Calculated properties

interstitial O in amorphous Ga-Zn oxide (Ga:Zn = 1:1), at a site where it rests at charge 0 as a peroxide ion, with O bonded to Ga at 1.93 Å, Zn at 2.02 Å, and O bonded to Zn at 1.96 Å, Zn at 1.96 Å, Fermi level at the conduction band minimum, against ½O2 by DD-PBE0 (remark: a learned potential made the glass; not checked against measurements, and a related check on crystals missed; a single hole may be bound too weakly; one site in one model; may include the glass's own relaxation) => formation energy (charge -1) -0.36 eV
InH2(CH3) + SiH4 → InH3 + SiH3CH3 (gas-phase ligand exchange) by CCSD(T)//ωB97X-D3(BJ) (remark: not checked against measurements; its basis overbinds saddles with such heavy atoms, so the barrier is probably too low) => activation enthalpy at 298 K (from separated reactants, singlet path) 122.5 kJ/mol
a-HfO2 with OH coverage of 6.7 nm⁻², C atom (in CH3Cl2Si; bonded to 3 H and Si) of reacted SiMeCl3 (split into CH3Cl2Si (on O) and Cl (on Hf)), surface coverage 0.84 nm⁻² by r²SCAN+rVV10 (remark: one small patch, and a learned potential made the glass; other products may be lower) => bond length C-H 1.09 Å, bond length C-Si 1.83 Å, height above the adsorbate-free surface's top heavy atom -0.1 Å
amorphous indium gallium zinc oxide with an atomic ratio of In:Ga:Zn = 1:1:2, Zn atom (bonded to 4 O; 2.92 Å from the defect) at interstitial H (charge -1; as a hydroxyl; nearest metals Zn at 2.4 Å, Zn at 2.5 Å, Zn at 2.5 Å, Ga at 2.5 Å and Zn at 2.9 Å) by LAK on r²SCAN geometries (remark: such values missed their lab check; a learned potential made the glass; it may ionize in a larger cell; metals trap two of the electrons, and in HSE06 such forms are almost never as stable as charge +1) => quadrupole coupling C_Q of ⁶⁷Zn -8.5 MHz